When NaFeTiO4 (Pnma) is calculated with PBE+U, the largest single-site spin moment (m_max) is 4.280 μ_B. We ran LDA on Ge3C (P3m1) (at 12 GPa) and found that its unit-cell parameter a is 3.433 Å, its c-axis length is 11.76 Å, its ρ_calc is 6.362 g/cm^3, its average nearest-neighbour interatomic distance is 2.072 Å, its shortest C–neighbor distance in the first coordination shell is 1.936 Å and its longest C–X distance (X = first-shell neighbor) is 2.056 Å. When MgSnZn2O4 (P-42m) (-1.6% uniaxial strain along [001]) is calculated with PBEsol, the average volume per atom is 13.4 Å^3/atom. When ZnSiO3 (Ibam) (-1% biaxial strain in the (100) plane) is calculated with PBE0@PBE, the calculated direct gap Eg,dir is 6.524 eV. When KCO2 (C2/m) is calculated with r2SCAN, the calculated band gap is 3.86 eV. When TaGeSi (I4mm) (-1% uniaxial strain along [110]) is calculated with r2SCAN, the calculated band gap is 0.00 eV. In experiments on unstrained TaGeSi (phase not stated), the band gap is 0 eV (metallic, no gap). When NbWV2O8 (Cmm2) is calculated with PBE, the electronic DOS in a window of about ±0.4 eV centered on the Fermi energy is 0.400 states/eV per atom, the spin polarisation of the electronic states near the Fermi level is 14.69 % and the largest single-site spin moment (m_max) is 1.472 μ_B. When NbTi3Si2Ge2 (Pmmm) is calculated with PBEsol, the unit-cell parameter a is 3.606 Å, the length of lattice vector b is 4.483 Å, the c-axis length is 7.515 Å, the ρ_calc is 5.985 g/cm^3, the average nearest-neighbour interatomic distance is 2.596 Å and the shortest Ti–neighbor distance in the first coordination shell is 2.572 Å. When NbS2 (P63/mmc) is calculated with LDA, the electronic DOS in a window of about ±0.2 eV centered on the Fermi energy is 0.851 states/eV per atom. When GaAl2N3 (Cm) (Cm order with 39% unlike pairs) is calculated with PBEsol, the average volume per atom is 10.8 Å^3/atom. We ran revPBE on ZnCu2 (I4/mmm) and found that its calculated band gap is 0.00 eV. We ran PBEsol on ScBN2 (P4/mmm) (remark: doubtful) and found that its electronic DOS in a window of about ±0.2 eV centered on the Fermi energy is 0.155 states/eV per atom.